PBE predicts that a two-dimensional (2D) nanosheet of ordered W0.5Mo0.5Se2 (biaxially strained in plane by +1%) has a mean electron mass of 0.42 m_e. PBEsol predicts that Mg6N2PSb in No. 123 (remark: doubtful) has a mean electron mass of 0.24 m_e. rSCAN gives ScBN2 in No. 160 a mean electron mass of 1.40 m_e. LAK predicts that Li2TaNbO6 in C2 has a mean electron mass of 1.66 m_e. r2SCAN+rVV10 predicts that Cr3WO12 in No. 6 has a mean electron mass of 1.75 m_e. optB86b-vdW gives AlBN2 in No. 25 a mean electron mass of 0.48 m_e. r2SCAN gives Y2MgP2Br2 in R3m a mean electron mass of 0.43 m_e. r2SCAN predicts that ordered Ge1.5Si1.5N4 in No. 6 (+1.5% equibiaxial strain in (001)) has a mean electron mass of 0.35 m_e. GLLB-SC predicts that a two-dimensional (2D) nanosheet of Ga2AlIn3Se6 (biaxially strained in plane by +2.4%) has a mean electron mass of 0.20 m_e. PBEsol predicts that TiLi2SiO5 in No. 129 (+0.75% equibiaxial strain in (001)) has a mean electron mass of 2.04 m_e. PBEsol+D3(BJ) gives KInF4 in I4/mcm a mean electron mass of 0.56 m_e. r2SCAN predicts that ordered CsCl0.8I0.2 in No. 123 has a mean electron mass of 0.46 m_e. PBEsol gives Sr2ZrSnO6 in Fm-3m a mean electron mass of 0.37 m_e. PBEsol gives ScInTl2F6 in No. 225 a mean electron mass of 0.53 m_e. PBE gives InNO4 in No. 154 (under uniaxial strain of -3% in the [11-20] direction, other dimensions fixed) a mean electron mass of 0.32 m_e. PBE gives InS in No. 58 (+1.2% equibiaxial strain in (100)) a mean electron mass of 0.40 m_e. Measurements on unstrained InS (orthorhombic, Pnnm) find an electron mass of 0.4 m_e. r2SCAN+rVV10 predicts that GaYN2 in No. 166 has a mean electron mass of 0.42 m_e. GFN1-xTB (tight binding) predicts that a two-dimensional (2D) nanosheet of MoW2S6 (uniaxial strain of +2.4% parallel to the shortest primitive vector) has a mean electron mass of 0.45 m_e. r2SCAN gives Zn3CaO4 in No. 38 (+2% equibiaxial strain in (010)) a mean electron mass of 0.25 m_e. PBE+SOC gives AgAlTe2 in I-42d (+1.6% biaxial strain in the (001) plane) a mean electron mass of 0.09 m_e. PBEsol gives KF in Fm-3m (+2% uniaxial strain along [001]) a mean electron mass of 0.54 m_e. vdW-DF-cx gives WSSe in No. 8 (-1.5% [010] uniaxial strain) a mean electron mass of 0.50 m_e. PBE predicts that CaCN2 in No. 166 ([0001], [1-100] shear strain component = +4.5%) has a mean electron mass of 0.62 m_e. PBE predicts that Cs2PtC2 in P-3m1 (-1.5% biaxial strain in the (10-10) plane) has a mean electron mass of 0.31 m_e. PW91 predicts that α-quartz SiO2 in P3121 has a mean electron mass of 0.65 m_e. Measurements on SiO2 (amorphous) find an electron mass of 0.5 m_e (film, tunnelling effective mass, thermally grown thin oxide, Fowler-Nordheim tunnelling). PBEsol gives ZrCdAu6Se6 in No. 146 (pressurized to 2 GPa) a mean electron mass of 0.13 m_e. PBEsol gives BiSbSTe2 in No. 8 (remark: doubtful: the gap is so narrow that the bands may be inverted) a mean electron mass of 0.16 m_e. WC gives ZnCdMgO3 in No. 156 (-1.5% [1-100] uniaxial strain) a mean electron mass of 0.19 m_e. WC gives PbZrO3 in I4/mcm a mean electron mass of 0.30 m_e. PBE gives ordered In2Si0.5Ge1.5O7 in No. 166 (under uniaxial strain of -3% in the [1-100] direction, other dimensions fixed) a mean electron mass of 0.21 m_e. PBEsol gives SrPbTi2O6 in Pmm2 (remark: doubtful) a mean electron mass of 0.66 m_e. PBEsol predicts that cubic perovskite TiBaO3 (+1% [110] uniaxial strain) has a mean electron mass of 0.57 m_e. In experiments on unstrained TiBaO3 (phase not stated), the electron mass is 10 m_e (smallest effective mass, slightly oxygen-deficient).